{"formula": "amorphous InGaZnO4 of low density (5.53 g/cm³)", "case": "In atom (neighbours O at 2.03, 2.14, 2.18 and 2.25 Å; nearest metal Zn at 2.96 Å; 1.88 Å from the defect) with the most spin in its sphere at an O vacancy (charge +1; the missing O was bonded to 2 In and 2 Zn; nearest metals In at 1.9 Å, In at 2.2 Å, Zn at 2.4 Å, Zn at 3.1 Å and Zn at 3.6 Å)", "xc": "r²SCAN", "remark": "not checked against measurements; a learned potential made the glass; this method's Ga and In couplings were 30 to 70% too small in two measured radicals; the isotropic part lacks core polarization; this form is never the stable one in HSE06", "Fermi contact term for ¹¹⁵In [MHz]": 2601, "¹¹⁵In hyperfine interaction along the principal axis of weakest coupling [MHz]": 2528, "intermediate-magnitude principal value of the ¹¹⁵In hyperfine tensor [MHz]": 2531, "principal value of A(¹¹⁵In) with the largest magnitude [MHz]": 2744}